Calculated properties

compound; symmetry; method; result
Sc2MgRh3; P-3m1; r2SCAN; "interband ε2 (0.5 eV) 52; interband ε2 (0.75 eV) 43; interband ε2 (1 eV) 46; interband ε2 (1.25 eV) 32; interband ε2 (1.5 eV) 20; interband ε2 (2 eV) 13"
Al₂ZnCuLa; Imm2; r2SCAN; "interband ε2 (3 eV) 13; interband ε2 (5 eV) 8.6"
CoFeLaP₂; I4̄m2; r2SCAN; "interband ε2 (3 eV) 8.4; interband ε2 (5 eV) 11"
FeHfSi₂; Pnma; r2SCAN; "interband ε2 (0.5 eV) 21; interband ε2 (0.75 eV) 16; interband ε2 (1 eV) 18; interband ε2 (1.25 eV) 16; interband ε2 (1.5 eV) 21; interband ε2 (2 eV) 31"
Hf2BC; Cmcm; r2SCAN; "interband ε2 (3 eV) 13; interband ε2 (5 eV) 8.3"
ordered W₀.₅Mo₀.₅Be₂; P3̄m1; r2SCAN; "interband ε2 (3 eV) 22; interband ε2 (5 eV) 10"
Co₃Zr₂Ge; R3̄m; r2SCAN; "interband ε2 (3 eV) 16; interband ε2 (5 eV) 9.3"
Remeika phase Sn₁₃Rh₄La₃; -; r2SCAN; "interband ε2 (3 eV) 20; interband ε2 (5 eV) 7.9"
Sn₃Pd₂La₃; Cmcm; r2SCAN; "interband ε2 (3 eV) 12; interband ε2 (5 eV) 8.5"
Hf₄Se; I4̄2d; r2SCAN; "interband ε2 (3 eV) 16; interband ε2 (5 eV) 8.5"
Bi₂SnSr₂; P4/mbm; r2SCAN+rVV10; "interband ε2 (3 eV) 14; interband ε2 (5 eV) 4.9"
ZnCu₃Y; I4mm; r2SCAN; "interband ε2 (3 eV) 7.3; interband ε2 (5 eV) 5.8"
YAu2Si; Cmcm; r2SCAN; "interband ε2 (3 eV) 15; interband ε2 (5 eV) 6.9"
Ti3CNS; P-3m1; r2SCAN; "interband ε2 (0.5 eV) 79; interband ε2 (0.75 eV) 55; interband ε2 (1 eV) 47; interband ε2 (1.25 eV) 43; interband ε2 (1.5 eV) 32; interband ε2 (2 eV) 12"
Ca3PdZn3; C2/m; r2SCAN; "interband ε2 (0.5 eV) 103; interband ε2 (0.75 eV) 44; interband ε2 (1 eV) 32; interband ε2 (1.25 eV) 21; interband ε2 (1.5 eV) 15; interband ε2 (2 eV) 8.8"
MgAu4In; Cmmm; r2SCAN; "interband ε2 (3 eV) 6.7; interband ε2 (5 eV) 4.3"